Relaxed structures from a DFT study of these cases:
- a Si dangling bond (backed by three Si, a model of the Pb1 centre) with added CH3 near the interface of Si4O5N2 on Si(001)
- a Si dangling bond (backed by three Si, a model of the Pb1 centre) near the interface of Si4O5N2 on Si(001)

They can include metastable forms and reference structures, such as a clean host or a free molecule. Learned potentials proposed many of the starting structures, and made any amorphous part.

A periodic cell (CH8N22O54Si154), relaxed in HSE06:
239
Lattice="11.5491 0 0 0 11.5491 0 -0.5436 -0.5228 28.8671" pbc="T T T"
O 10.845 7.171 0.081
O 3.295 11.316 0.388
O 0.408 11.383 0.413
Si 10.311 11.409 0.533
Si 9.286 3.815 0.558
O 5.135 6.052 0.638
Si 4.941 11.243 0.64
Si 2.194 3.604 0.678
Si 4.589 7.57 0.733
Si 5.17 3.306 0.822
Si 9.446 7.401 0.967
Si 1.86 11.38 1.229
Si 2.324 7.711 1.259
Si 9.559 1.783 1.827
O 5.658 8.108 1.839
Si 9.592 9.542 1.961
Si 5.482 1.475 2.13
Si 5.459 5.242 2.063
Si 1.789 5.573 2.056
Si 9.375 5.494 2.227
Si 1.859 1.881 2.278
Si 5.582 9.685 2.316
Si 1.884 9.521 2.623
Si 7.582 1.73 3.272
Si 11.355 1.875 3.429
Si 7.393 5.602 3.43
Si 11.395 5.565 3.445
Si 7.664 9.658 3.409
Si 3.648 5.581 3.537
Si 11.332 9.469 3.582
Si 3.724 1.75 3.662
Si 3.799 9.617 3.861
Si 7.513 7.612 4.717
Si 7.607 -0.052 4.833
Si 11.358 -0.074 4.816
Si 7.501 3.654 4.752
Si 11.354 7.496 4.843
Si 3.716 3.709 4.945
Si 11.376 3.714 4.88
Si 3.723 7.525 4.916
Si 3.698 -0.042 5.128
Si 9.484 -0.079 6.226
Si 1.751 3.691 6.249
Si 5.659 3.687 6.244
Si 9.415 3.711 6.183
Si 1.744 7.541 6.204
Si 9.409 7.536 6.162
Si 5.666 7.56 6.214
Si 1.682 -0.101 6.266
Si 5.709 -0.089 6.273
Si 1.716 9.486 7.544
Si 9.449 9.491 7.522
Si 1.731 1.791 7.626
Si 5.655 1.794 7.634
Si 9.459 1.814 7.6
Si 1.754 5.635 7.592
Si 5.667 5.636 7.58
Si 9.422 5.636 7.562
Si 5.634 9.494 7.57
Si 3.689 1.762 8.931
Si 3.707 5.641 8.927
Si 11.362 5.64 8.937
Si 3.657 9.505 8.876
Si 7.55 9.5 8.928
Si 11.364 9.496 8.911
Si 7.554 1.781 8.982
Si 11.374 1.791 8.974
Si 7.545 5.638 8.977
Si -0.17 -0.153 10.319
Si 3.664 -0.161 10.288
Si 7.532 -0.151 10.336
Si -0.167 3.706 10.306
Si 3.691 3.684 10.268
Si 7.534 3.697 10.306
Si -0.169 7.598 10.277
Si 3.665 7.606 10.259
Si 7.54 7.594 10.296
Si 1.778 3.666 11.641
Si 5.601 3.69 11.638
Si 9.45 3.654 11.633
Si 9.471 7.617 11.637
Si 5.586 7.67 11.613
Si 1.768 -0.164 11.69
Si 5.567 -0.156 11.666
Si 9.464 -0.148 11.692
Si 1.751 7.569 11.657
Si 9.489 5.624 12.847
Si 5.537 5.702 12.844
Si 5.563 1.761 13.018
Si 1.758 5.595 12.961
Si 1.748 1.762 13.06
Si 9.447 1.767 13.062
Si 1.804 9.469 13.081
Si 5.615 9.529 13.114
Si 9.452 9.502 13.082
Si 7.516 5.778 14.032
Si -0.208 5.443 14.249
Si 3.696 5.675 14.302
Si -0.181 1.714 14.441
Si 7.479 1.723 14.379
Si 3.674 1.813 14.435
Si -0.15 9.425 14.402
Si 3.711 9.46 14.525
Si 7.554 9.631 14.515
Si 7.322 3.86 15.271
Si -0.126 7.366 15.525
Si 7.523 7.548 15.575
Si 3.607 3.81 15.735
Si -0.19 -0.23 15.807
Si 3.727 -0.1 15.812
Si -0.269 3.618 15.831
Si 3.732 7.469 15.86
Si 7.61 -0.011 16.058
Si 9.054 3.856 16.736
Si 5.617 4.444 16.783
Si 9.476 7.077 16.756
Si 5.774 6.795 16.929
Si 1.687 6.869 16.913
Si 1.741 0.189 17.016
H 1.725 1.688 17.013
Si 1.701 4.365 17.055
Si 5.563 -0.04 17.313
N 9.274 5.426 17.392
Si 9.669 -0.039 17.472
O 8.283 2.758 17.764
O 1.385 7.83 18.215
O 5.343 10.114 18.208
O 6.025 3.946 18.328
N 5.63 1.343 18.427
N 9.748 7.628 18.395
O 9.46 10.225 18.439
O 10.222 1.109 18.537
O 1.981 3.697 18.537
O 6.268 6.979 18.486
Si 6.884 2.595 18.596
Si 9.68 6.003 18.926
Si 1.832 -0.059 19.348
O 11.113 5.438 19.426
Si 9.372 8.931 19.402
N 3.545 -0.108 19.611
O 3.406 8.662 19.569
Si 4.413 9.937 19.551
Si 1.8 8.362 19.675
Si 4.523 1.315 19.79
N 1.031 1.479 19.939
Si 7.121 7.061 19.863
Si 10.855 1.308 20.036
Si 1.909 3.028 20.015
N 7.787 8.661 20
N 1.176 9.979 20.028
O 7.387 2.308 20.097
N 8.457 5.913 20.095
N 3.463 2.511 20.572
O 1.333 7.09 20.659
O 10.364 9.016 20.733
O 7.54 -0.309 20.805
Si 0.421 5.69 20.785
O 5.401 9.701 20.806
O 10.602 -0.025 20.9
O 10.137 2.471 20.915
O 1.3 4.285 20.946
H 6.124 6.835 20.912
Si 7.003 9.736 21.059
Si 7.028 1.177 21.224
Si -0.108 10.175 21.157
N 5.35 1.154 21.337
Si 8.98 5.627 21.697
N 10.71 5.844 21.979
H 2.887 0.499 22.081
Si 3.861 1.593 22.071
O 8.601 4.139 22.202
Si 9.228 2.657 22.268
O 7.969 1.643 22.449
O 8.072 6.678 22.531
O 7.308 9.259 22.589
O 0.544 10.346 22.641
O 5.634 7.418 23.348
Si 7.217 7.806 23.297
O 3.934 2.012 23.647
O 10.125 2.438 23.587
H 1.084 4.584 23.676
Si 10.918 6.145 23.66
O 10.796 7.743 23.952
Si 0.987 10.863 24.137
N 0.794 5.38 24.228
H 6.974 4.407 24.258
O 3.237 8.096 24.265
O 2.487 -0.086 24.365
O 9.608 5.548 24.425
O 0.017 0.518 24.578
Si 4.697 7.498 24.661
Si 3.569 1.005 24.914
Si 10.464 1.63 24.941
N 7.814 7.736 24.901
N 7.047 4.94 25.111
N 0.847 9.446 25.088
O 4.562 6.012 25.336
Si 8.327 6.061 25.275
Si 10.862 8.713 25.256
O 4.899 0.226 25.414
O 9.768 9.89 25.408
Si 2.181 8.464 25.454
O 9.198 0.885 25.621
N 5.362 8.58 25.827
Si 1.303 5.471 25.87
O 11.028 2.706 25.993
O 1.78 7.004 26.035
Si 7.041 8.801 26.036
O 3.031 1.907 26.143
Si 5.688 5.127 26.133
N 7.262 10.524 26.062
O 2.436 4.411 26.332
Si 8.9 10.976 26.261
O 10.754 7.789 26.561
O 2.946 9.319 26.582
Si 5.904 -0.111 26.662
N 5.069 3.655 26.774
N -0.025 5.199 26.949
N 8.788 6.061 26.905
Si 3.378 3.265 26.997
Si 4.421 9.067 27.168
O 6.434 1.276 27.312
Si -0.408 3.569 27.346
Si 10.382 6.416 27.344
O 6.232 6.008 27.392
O 7.442 8.326 27.54
H 1.037 7.391 27.789
O 9.278 10.958 27.845
Si 6.046 2.743 27.921
Si 7.581 6.736 27.923
N 5.054 10.51 27.88
O 0.694 2.839 28.254
O 9.851 3.551 28.282
O 4.293 7.891 28.253
H 1.754 8.839 28.386
O 7.403 3.409 28.491
C 1.079 8.03 28.645
N 3.169 3.016 28.723
H 0.105 8.444 28.855
